compound  symmetry  system  method  result
TaCo<sub>2</sub>B<sub>4</sub>  Immm, #71  (0 0 1) facet, 6.2-Å-thick slab  HISS  work function 5.63 eV
ZrSe<sub>2</sub>  R-3m, #166  2D form, 2-layer  vdW-DF-cx  reciprocal of the direction-averaged inverse hole effective mass 0.173 m_0